Calculated properties

Q: What does HSE06 give for PbCd4S3Se2 (C2/m) (remark: doubtful: the k-points may have missed a band edge, or a crossing of bands)?
A: The computed largest energy gap near the Fermi level is 1.135 eV and the computed HOMO-LUMO gap is 1.135 eV.

Q: What does LDA give for a film, in (10-11) orientation, of Ni6Nb2Ta5 (~8 Å thick, indexed on the ordered crystal's axes, outermost Nb replaced by Mo)?
A: The electron work function is 4.72 eV.

Task: estimate the rev-vdW-DF2 result for a two-dimensional crystal of Hf3SSe2Te3 (No. 146) (1-layer).
Answer: E_form -1.05 eV atom⁻¹

Q: What does LDA give for the (0 0 1) facet of Sc3SeS2 (No. 71) (22.2 Å thick film)?
A: The mean density of states in a window of roughly ±0.2 eV centred on EF is 0.643 states/eV per atom.

Q: What does r2SCAN+D3(BJ) give for P substituting for Zn in ZnGeO3 (Pnma) (1 in 8)?
A: The energy of substitution is 3.75 eV.

Q: What does HSE06 give for rhombohedral lanthanum cobalt manganese oxide?
A: The maximum site-projected spin moment is 3.101 μB.

Q: What does HSE06 give for nickel-site silver in NiK3O2 (No. 92) (1 in every 4 substituted)?
A: The computed largest energy gap near the Fermi level is 2.517 eV, the computed HOMO-LUMO gap is 2.517 eV and the maximum site-projected spin moment is 0.944 μB.

Task: estimate the HSE12s result for Mn2CoS5O (Cm).
Answer: computed band gap 0.00 eV

Task: estimate the r2SCAN result for the (1 1 0) facet of MoSrF6 (No. 225) (9.2 Å thick film).
Answer: maximum site-projected spin moment 1.535 μB

Q: What does MACE-MPA-0 (machine-learned potential) give for Zn3Cd3SeSTe4 (Cm)?
A: The volume per atom is 30.3 Å³ per atom.

Q: What does PET-OMAD-S (machine-learned potential) give for V2Ru3Ge2 (R3m)?
A: The bulk modulus K is 218 GPa.

Q: What does PBEsol give for gold-site palladium (next to 2 Au and 8 Cu) in AlCu4Au5 (No. 123) (1 in every 20 substituted)?
A: The energy of substitution is -0.20 eV.